{"formula": "W adatom at a close-packed Ir(100) step", "xc": "transition-state theory on RPBE with r2SCAN+rVV10's prefactor", "remark": "the same calculation in r2SCAN+rVV10 missed its lab check on barriers; the adatom is metastable, as it's lower once it enters or rearranges the surface", "hopping rate per path along the step edge, at its foot, at 25 °C [s⁻¹]": 3.5e-08, "hopping rate per path along the step edge, at its foot, at 100 °C [s⁻¹]": 0.00037, "hopping rate per path along the step edge, at its foot, at 250 °C [s⁻¹]": 15, "hopping rate per path along the step edge, at its foot, at 400 °C [s⁻¹]": 5100}
{"formula": "isolated Ru(ads) at step B (triangular microfacet) of Hf(0001)", "xc": "transition-state theory on r2SCAN+rVV10 with PBEsol's prefactor", "remark": "this method missed its lab check on barriers; the adatom is metastable, as it's lower once it enters or rearranges the surface; the slab's magnetism may be an artefact", "hopping rate per path along the step edge, at its foot, at 25 °C [s⁻¹]": 7.2e+09, "hopping rate per path along the step edge, at its foot, at 100 °C [s⁻¹]": 2.3e+10, "hopping rate per path along the step edge, at its foot, at 250 °C [s⁻¹]": 9.1e+10}
{"formula": "a single Al adatom at a B step (with a triangular microfacet) of Zn(0001)", "xc": "transition-state theory on PBEsol with r2SCAN+rVV10's prefactor", "remark": "the same calculation in r2SCAN+rVV10 missed its lab check on barriers; the adatom is metastable, as it's lower once it enters or rearranges the surface", "hopping rate per path along the step edge, at its foot, at 25 °C [s⁻¹]": 1.8e+09, "hopping rate per path along the step edge, at its foot, at 100 °C [s⁻¹]": 8.3e+09, "hopping rate per path along the step edge, at its foot, at 250 °C [s⁻¹]": 4.9e+10, "hopping rate per path along the step edge, at its foot, at 400 °C [s⁻¹]": 1.3e+11}
{"formula": "Sn adatom at a close-packed Au(100) step", "xc": "transition-state theory on PBEsol with r2SCAN+rVV10's prefactor", "remark": "the same calculation in r2SCAN+rVV10 missed its lab check on barriers", "hopping rate per path along the step edge, at its foot, at 25 °C [s⁻¹]": 310000, "hopping rate per path along the step edge, at its foot, at 100 °C [s⁻¹]": 7.5e+06, "hopping rate per path along the step edge, at its foot, at 250 °C [s⁻¹]": 2.9e+08, "hopping rate per path along the step edge, at its foot, at 400 °C [s⁻¹]": 2.2e+09}